Calculated properties

Crystal; Symmetry; Case; Functional; Remark; Result; experimental value
GaBAs2; P-4m2; -; r2SCAN; -; "G_H 73.40 GPa; polycrystalline Young's modulus (Hill) 176.3 GPa; C11 202.3 GPa; C12 26.70 GPa; C13 59.41 GPa"; -
LaAlO3; Imma; on the lattice of LaVO3; PBEsol; -; "G_H 89.25 GPa; polycrystalline Young's modulus (Hill) 222.9 GPa; Hill-averaged Poisson ratio 0.249; aggregate compressional wave velocity V_P 6.570 km/s; S-wave velocity of the polycrystalline material 3.799 km/s"; -
AlB7P6As2; P3m1; -; MACE-MPA-0 (machine-learned potential); -; "G_H 59.14 GPa; polycrystalline Young's modulus (Hill) 153.2 GPa; C11 222.3 GPa; C12 77.76 GPa; C13 78.19 GPa; C33 207.8 GPa"; -
MgNiAgIn; P-42m; -; MACE-MPA-0 (machine-learned potential); -; "G_H 26.64 GPa; polycrystalline Young's modulus (Hill) 72.26 GPa; C11 100.5 GPa; C12 76.50 GPa; C13 77.84 GPa; C33 91.39 GPa"; -
CePdSi; P63/mmc; -; r2SCAN; -; "G_H 38.63 GPa; polycrystalline Young's modulus (Hill) 103.4 GPa; C11 194.5 GPa; C12 114.5 GPa; C13 71.29 GPa; C33 114.8 GPa"; -
In4Hf2SiO12; P1; -; PET-MAD-S 1.6 (machine-learned potential); -; "G_H 73.96 GPa; polycrystalline Young's modulus (Hill) 196.3 GPa; Hill-averaged Poisson ratio 0.327; aggregate compressional wave velocity V_P 6.099 km/s; S-wave velocity of the polycrystalline material 3.090 km/s; Debye characteristic temperature from elastic data 454.3 K"; -
C26H12F6P2S4; P-1; -; rVV10; -; "G_H 4.78 GPa; polycrystalline Young's modulus (Hill) 12.87 GPa; Hill-averaged Poisson ratio 0.348; harmonic mean of the directional hole effective masses 3.083 m_0"; -
Cd4Sn3S7; Imm2; -; PET-OMAD-S (machine-learned potential); -; "G_H 24.82 GPa; polycrystalline Young's modulus (Hill) 66.37 GPa; Hill-averaged Poisson ratio 0.337; aggregate compressional wave velocity V_P 4.198 km/s; S-wave velocity of the polycrystalline material 2.081 km/s; Debye characteristic temperature from elastic data 250.8 K"; -
BaSrMgH6; P3m1; -; r2SCAN; -; "G_H 34.70 GPa; polycrystalline Young's modulus (Hill) 82.01 GPa; C11 93.48 GPa; C12 15.81 GPa; C13 21.73 GPa"; -
ScFeNiGe2; I-4m2; -; SevenNet-0 (machine-learned potential); -; "G_H 25.13 GPa; polycrystalline Young's modulus (Hill) 70.71 GPa; C11 161.8 GPa; C12 98.58 GPa; C13 116.1 GPa; C33 154.6 GPa"; -
Hf2VSn; P4/mmm; -; SevenNet-l3i5 (machine-learned potential); doubtful: it relaxed to a cell whose proportions differ from the given one's by over 8%; "G_H 17.37 GPa; polycrystalline Young's modulus (Hill) 49.33 GPa; C11 152.5 GPa; C12 106.4 GPa; C13 96.35 GPa; C33 93.94 GPa"; -
AlB2P2Sb; P3m1; -; PBEsol; -; "G_H 74.22 GPa; polycrystalline Young's modulus (Hill) 180.9 GPa; C11 207.2 GPa; C12 52.17 GPa; C13 47.48 GPa"; -
Hg3Cd5S7Se; P3m1; -; PET-MAD-S 1.6 (machine-learned potential); -; "G_H 13.69 GPa; polycrystalline Young's modulus (Hill) 38.00 GPa; C11 76.92 GPa; C12 50.58 GPa; C13 41.59 GPa; C33 86.41 GPa"; -
Sr2NiO3F; P4/nmm; -; PET-OMat-S (machine-learned potential); -; "G_H 45.63 GPa; polycrystalline Young's modulus (Hill) 117.3 GPa; C11 162.7 GPa; C12 54.81 GPa; C13 60.37 GPa; C33 144.6 GPa"; -
Cd2Zn2Hg2S3Se3; P1; P1 order with 75% unlike pairs; MACE-MPA-0 (machine-learned potential); -; "G_H 17.27 GPa; polycrystalline Young's modulus (Hill) 46.27 GPa; highest zone-center phonon frequency of the computed cell 271.7 cm⁻¹; energy relative to the Cm ordering -9.639 meV per atom; Hill-averaged Poisson ratio 0.339; aggregate compressional wave velocity V_P 3.506 km/s"; -
CdF2; Pnma; -; PBEsol; -; "G_H 26.44 GPa; polycrystalline Young's modulus (Hill) 71.93 GPa; Hill-averaged Poisson ratio 0.360; aggregate compressional wave velocity V_P 4.187 km/s; S-wave velocity of the polycrystalline material 1.958 km/s; Debye characteristic temperature from elastic data 286.1 K"; "CdF2 (CaF2 type, Fm-3m): Debye temperature 317 K (298 K, diffraction, X-ray Debye-Waller factors); CdF2 (Fm-3m): shear modulus 33 GPa; CdF2 (fluorite, Fm-3m): Poisson's ratio 0.358 (295 K, Hill average of single-crystal constants, ultrasonic pulse), longitudinal speed of sound 4.838 km/s (295 K, Hill average of single-crystal constants, ultrasonic pulse), transverse speed of sound 2.274 km/s (295 K, Hill average of single-crystal constants, ultrasonic pulse)"